First-principles data

Within Eliashberg theory (on r2SCAN's linear response, with PBEsol's spin-orbit correction), orthorhombic BiPd2Ba (Pmmn, No. 59) is found to have a Sommerfeld constant from r2SCAN with any spin-orbit coupling correction included of 7.31 mJ/(mol K²), a superconducting transition temperature from anisotropic Eliashberg theory in r2SCAN, including any correction for spin-orbit coupling of 1.1 K, a λ_e-ph of 0.60, a superconducting transition temperature from isotropic Eliashberg theory of 1.0 K, a r2SCAN London penetration depth λ_L in the clean limit, including any SOC correction of 82 nm and a clean-limit coherence length (r2SCAN, with any SOC correction) of 364 nm.

Within r²SCAN, the (221) surface of Nd2Co2In (P4/mbm) is found to have an electron work function of 3.1 eV.

Within r²SCAN, tetragonal Ni5Mn (P4/mmm, No. 123) is found to have a cell volume per atom of 11 A^3/atom.

Within r²SCAN, monoclinic Ga2SrSb2 (P2/m, No. 10) is found to have a density of 5.30 g/cm^3, an E_hull (compound itself excluded from the hull) of -1 meV/atom and a crystal binding energy relative to isolated atoms of 3.11 eV per atom.